## phenacite-type germanium(IV) nitride(0001), 6.2 Å thin film
HSE06@PBE results
ionization potential (IP): 7.0 eV

## SnGeO4 (P-421m), (100) surface, 7.0 Å film
DFT (LDA) results
ionization potential (IP): 8.3 eV

## ScAl3N4 (Cm), (010) surface, 6.5 Å film
DFT-PBE results
ionization potential (IP): 5.0 eV

## YSc2In2N5 (Imm2), (010) surface, 6.9 Å film
DFT (LDA) results
ionization potential (IP): 4.2 eV